DFT results

Ti7TaN8 in Fm-3m, migration of the N vacancy, path: the easiest; r2SCAN on a learned potential's paths; migration barrier E_m 3.13 eV
gallium nitride, Zr(i) migration, doubly positive; r²SCAN (remark: this method missed its lab check); migration barrier in the (0 0 1) plane 1.77 eV
indium(III) oxide, vacancy-assisted diffusion of substitutional Hf on In sites, bixbyite, doubly negative; RPA+ on r2SCAN's orbitals (remark: this method missed its lab check); 3D migration barrier 3.06 eV
ZnS in F-43m, Cu migration by the interstitial mechanism, zinc-blende, charge +1; r²SCAN; 3D migration barrier 0.49 eV
silicon carbide, Pt(i) migration, 3C, net charge 0; HSE (remark: this method missed its lab check); 3D migration barrier 2.31 eV
HfO2 in Pca21, C migration by the interstitial mechanism, polar orthorhombic, charge -2; HSE; migration barrier along [0 0 1] 1.23 eV
La2O3, O migration by the vacancy mechanism, hexagonal, charge +2; RPA+ on HSE06's orbitals (remark: not checked against measurements); migration energy for a next-nearest-neighbour jump of 3.14 Å 0.57 eV
boron nitride in F-43m, vacancy-assisted diffusion of substitutional Ca on B sites, zinc-blende, net charge -4; HSE; 3D migration barrier 4.08 eV
LaAlO3, F migration by the interstitial mechanism, rhombohedral, charge +1; HSE (remark: r2SCAN's barrier changed by +0.34 eV from the smaller supercell to the larger, so it may not be converged in the cell's size; At the highest saddle the closed shell isn't the lowest electronic state; r2SCAN's value in the smaller cell, where this and the later corrections are taken, differs from the larger cell's by 0.42 eV; In earlier runs, with structures that HSE06 relaxed itself, its barrier was 2.61 eV, so r2SCAN's may not suit this or the later methods; this method missed its lab check); migration barrier in the (0 0 1) plane 3.12 eV
tin dioxide in P42/mnm, Zn(i) migration, rutile, doubly positive; HSE (remark: The lowest form's or the saddle's largest moves, in the smaller cell and then in HSE06, add up to over 0.8 Å, so HSE06's value is less sure); migration barrier along [0 0 1] 0.02 eV
gallium phosphide, Cl(i) migration, singly positive; HSE (remark: not checked against measurements); 3D migration barrier 1.31 eV
ZrO2, Hf migration by the vacancy mechanism, monoclinic, on Zr's site, paired with a vacancy of Zr, charge -4; r²SCAN (remark: this method missed its lab check); migration barrier along [0 0 1] 2.81 eV
ordered Cd0.25Zn0.75Se in P-43m, Se(i) migration, path: the easiest; HSE06 on a learned potential's paths; migration barrier E_m 0.17 eV
zinc telluride, H(i) migration, singly negative; HSE (remark: this method missed its lab check); 3D migration barrier 1.00 eV
ordered Si0.5Ge0.5, B(i) migration, ordered zinc-blende, singly negative; RPA+ on HSE06's orbitals (remark: The program warned of gap_may_close); 3D migration barrier 0.77 eV
Sc2O3 in Ia-3, Ru migration by the interstitial mechanism, bixbyite, charge +2; r²SCAN (remark: At the highest saddle the closed shell isn't the lowest electronic state; If the spin changes on the way, to 2 unpaired electrons, the barrier in r2SCAN could be as low as 3.01 eV; If the spin changes on the way, to 2 unpaired electrons, the barrier in HSE06 could be as low as 3.08 eV); 3D migration barrier 3.60 eV
CoSi2 in Fm-3m, W migration by the vacancy mechanism, fluorite-type, on Co's site, paired with a vacancy of Co; r²SCAN; 3D migration barrier 2.68 eV; highest solute-jump saddle-point energy E_sp 2.48 eV
boron arsenide, Ge(i) migration, zinc-blende, doubly positive; RPA+ on r2SCAN's orbitals (remark: In r2SCAN a form with the displaced host atom further from the guest, or the host further rearranged, lies up to 0.7 eV below the lowest compact form; this method missed its lab check); 3D migration barrier 1.74 eV
aluminum oxide, Fe(i) migration, corundum, triply positive, unpaired electrons: 1; RPA+ on HSE06's orbitals (remark: 1 of the search's elastic bands or relaxations gave no result, which could hide a lower path; If the spin changes on the way, to 3 unpaired electrons, the barrier in r2SCAN in the smaller cell could be as low as 3.35 eV; If the spin changes on the way, to 5 unpaired electrons, the barrier in r2SCAN could be as low as 2.87 eV; In HSE06 the form with 5 unpaired electrons is 0.38 eV lower, and its own barrier is 2.80 eV; this method missed its lab check); migration barrier along [0 0 1] 3.82 eV
indium phosphide, Sn(i) migration, doubly positive; r²SCAN; 3D migration barrier 0.94 eV
titanium dioxide in P42/mnm, Cl(i) migration, rutile, singly negative; HSE (remark: r2SCAN's barrier changed by +0.42 eV from the smaller supercell to the larger, so it may not be converged in the cell's size; In r2SCAN another form that isn't compact lies up to 0.5 eV below the one that the barrier counts from); 3D migration barrier 1.44 eV
copper(I) oxide in Pn-3m, Ru(i) migration, cuprite, singly positive, unpaired electrons: 3; r²SCAN (remark: The search reached its limit of time before it had tried every likely hop, so a lower path is likelier than usual; The lowest form's or the saddle's largest moves, in the smaller cell and then in HSE06, add up to over 0.8 Å, so HSE06's value is less sure); 3D migration barrier 0.72 eV
molybdenum disulphide, Cl(i) migration, bulk 2H, singly positive; r²SCAN (remark: this method missed its lab check); migration barrier in the (0 0 1) plane 0.07 eV
tungsten diselenide in P63/mmc, Br(i) migration, bulk 2H, singly negative; r²SCAN (remark: r2SCAN's barrier changed by -0.36 eV from the smaller supercell to the larger, so it may not be converged in the cell's size); migration barrier in the (0 0 1) plane 1.54 eV